{"compound": "amorphous As30Ge24Te46", "method": "r²SCAN+rVV10", "remark": "a learned potential made the glass; this method failed its lab check; its conductivities tend to be low", "Allen–Feldman thermal conductivity κAF at T = 600 K [W/(m·K)]": 0.133}
{"compound": "amorphous Hf₀.₄Y₀.₂₈Ta₀.₂₇La₀.₀₅O₁.₉₇", "method": "r²SCAN+rVV10", "remark": "a learned potential made the glass; this method failed its lab check; its conductivities tend to be low", "Allen–Feldman thermal conductivity κAF at T = 600 K [W/(m·K)]": 0.946}
{"compound": "amorphous C-Si (17 at.% Si, balance C, density 2.499 g/cm³)", "method": "r²SCAN+rVV10", "remark": "a learned potential made the glass; this method failed its lab check; its conductivities tend to be low", "Allen–Feldman thermal conductivity κAF at T = 100 K [W/(m·K)]": 0.430, "Allen–Feldman thermal conductivity κAF at T = 150 K [W/(m·K)]": 0.723, "Allen–Feldman thermal conductivity κAF at T = 200 K [W/(m·K)]": 0.973, "Allen–Feldman thermal conductivity κAF at T = 250 K [W/(m·K)]": 1.17, "Allen–Feldman thermal conductivity κAF at T = 400 K [W/(m·K)]": 1.56, "Allen–Feldman thermal conductivity κAF at T = 500 K [W/(m·K)]": 1.69}
{"compound": "amorphous Si₀.₉₄Ge₀.₀₆Ox", "method": "r²SCAN+rVV10", "remark": "a learned potential made the glass; the cells have voids; this method failed its lab check; its conductivities tend to be low", "Allen–Feldman thermal conductivity κAF at T = 100 K [W/(m·K)]": 0.460, "Allen–Feldman thermal conductivity κAF at T = 150 K [W/(m·K)]": 0.632, "Allen–Feldman thermal conductivity κAF at T = 200 K [W/(m·K)]": 0.749, "Allen–Feldman thermal conductivity κAF at T = 250 K [W/(m·K)]": 0.834, "Allen–Feldman thermal conductivity κAF at T = 400 K [W/(m·K)]": 0.986, "Allen–Feldman thermal conductivity κAF at T = 500 K [W/(m·K)]": 1.04}
{"compound": "amorphous Ge26Sn5Se69", "method": "r²SCAN+rVV10", "remark": "a learned potential made the glass; this method failed its lab check; its conductivities tend to be low", "Allen–Feldman thermal conductivity κAF at T = 600 K [W/(m·K)]": 0.149}
{"compound": "amorphous hafnium aluminum silicon oxynitride (Hf₀.₅₄Al₀.₂₃Si₀.₂₃O₀.₇₅₄N₀.₇₅₄)", "method": "r²SCAN+rVV10", "remark": "a learned potential made the glass; this method failed its lab check; its conductivities tend to be low", "Allen–Feldman thermal conductivity κAF at T = 100 K [W/(m·K)]": 0.331, "Allen–Feldman thermal conductivity κAF at T = 150 K [W/(m·K)]": 0.472, "Allen–Feldman thermal conductivity κAF at T = 200 K [W/(m·K)]": 0.585, "Allen–Feldman thermal conductivity κAF at T = 250 K [W/(m·K)]": 0.673, "Allen–Feldman thermal conductivity κAF at T = 400 K [W/(m·K)]": 0.827, "Allen–Feldman thermal conductivity κAF at T = 500 K [W/(m·K)]": 0.879}
{"compound": "amorphous Te₀.₄₇Se₀.₃₆Sb₀.₁₇", "method": "r²SCAN+rVV10", "remark": "a learned potential made the glass; this method failed its lab check; its conductivities tend to be low", "Allen–Feldman thermal conductivity κAF at T = 600 K [W/(m·K)]": 0.152}
{"compound": "amorphous InSnOx (In:Sn = 54:46)", "method": "r²SCAN+rVV10", "remark": "a learned potential made the glass; this method failed its lab check; its conductivities tend to be low", "Allen–Feldman thermal conductivity κAF at T = 600 K [W/(m·K)]": 0.911}
{"compound": "amorphous Ga₀.₃Ge₀.₃W₀.₂Zn₀.₂O₁.₈₅", "method": "r²SCAN+rVV10", "remark": "a learned potential made the glass; this method failed its lab check; its conductivities tend to be low", "Allen–Feldman thermal conductivity κAF at T = 600 K [W/(m·K)]": 0.651}
{"compound": "amorphous Se-Sb (30 at.% Sb, balance Se)", "method": "r²SCAN+rVV10", "remark": "a learned potential made the glass; this method failed its lab check; its conductivities tend to be low", "Allen–Feldman thermal conductivity κAF at T = 100 K [W/(m·K)]": 0.142, "Allen–Feldman thermal conductivity κAF at T = 150 K [W/(m·K)]": 0.150, "Allen–Feldman thermal conductivity κAF at T = 200 K [W/(m·K)]": 0.154, "Allen–Feldman thermal conductivity κAF at T = 250 K [W/(m·K)]": 0.155, "Allen–Feldman thermal conductivity κAF at T = 400 K [W/(m·K)]": 0.157, "Allen–Feldman thermal conductivity κAF at T = 500 K [W/(m·K)]": 0.158}
{"compound": "amorphous silicon aluminum oxynitride (Si₀.₈₈Al₀.₁₂O₀.₄₉₆N₀.₉₆₃)", "method": "r²SCAN+rVV10", "remark": "a learned potential made the glass; this method failed its lab check; its conductivities tend to be low", "Allen–Feldman thermal conductivity κAF at T = 600 K [W/(m·K)]": 1.66}
{"compound": "amorphous Hf79Al15La6 oxide", "method": "r²SCAN+rVV10", "remark": "a learned potential made the glass; this method failed its lab check; its conductivities tend to be low", "Allen–Feldman thermal conductivity κAF at T = 100 K [W/(m·K)]": 0.395, "Allen–Feldman thermal conductivity κAF at T = 150 K [W/(m·K)]": 0.549, "Allen–Feldman thermal conductivity κAF at T = 200 K [W/(m·K)]": 0.668, "Allen–Feldman thermal conductivity κAF at T = 250 K [W/(m·K)]": 0.757, "Allen–Feldman thermal conductivity κAF at T = 400 K [W/(m·K)]": 0.903, "Allen–Feldman thermal conductivity κAF at T = 500 K [W/(m·K)]": 0.949}
{"compound": "amorphous Hf₀.₅₄Si₀.₂₄Sr₀.₁₁Zr₀.₁₁O₁.₈₉", "method": "r²SCAN+rVV10", "remark": "a learned potential made the glass; this method failed its lab check; its conductivities tend to be low", "Allen–Feldman thermal conductivity κAF at T = 600 K [W/(m·K)]": 0.799}
{"compound": "amorphous Ga30Se70", "method": "r²SCAN+rVV10", "remark": "a learned potential made the glass; this method failed its lab check; its conductivities tend to be low", "Allen–Feldman thermal conductivity κAF at T = 600 K [W/(m·K)]": 0.177}
{"compound": "amorphous Zr₀.₅Ti₀.₃Pb₀.₂O₁.₈", "method": "r²SCAN+rVV10", "remark": "a learned potential made the glass; this method failed its lab check; its conductivities tend to be low", "Allen–Feldman thermal conductivity κAF at T = 100 K [W/(m·K)]": 0.379, "Allen–Feldman thermal conductivity κAF at T = 150 K [W/(m·K)]": 0.547, "Allen–Feldman thermal conductivity κAF at T = 200 K [W/(m·K)]": 0.670, "Allen–Feldman thermal conductivity κAF at T = 250 K [W/(m·K)]": 0.757, "Allen–Feldman thermal conductivity κAF at T = 400 K [W/(m·K)]": 0.894, "Allen–Feldman thermal conductivity κAF at T = 500 K [W/(m·K)]": 0.936}
{"compound": "amorphous Hf₀.₆₄Al₀.₃₆O₁.₈₂", "method": "r²SCAN+rVV10", "remark": "a learned potential made the glass; this method failed its lab check; its conductivities tend to be low", "Allen–Feldman thermal conductivity κAF at T = 100 K [W/(m·K)]": 0.382, "Allen–Feldman thermal conductivity κAF at T = 150 K [W/(m·K)]": 0.552, "Allen–Feldman thermal conductivity κAF at T = 200 K [W/(m·K)]": 0.687, "Allen–Feldman thermal conductivity κAF at T = 250 K [W/(m·K)]": 0.789, "Allen–Feldman thermal conductivity κAF at T = 400 K [W/(m·K)]": 0.962, "Allen–Feldman thermal conductivity κAF at T = 500 K [W/(m·K)]": 1.02}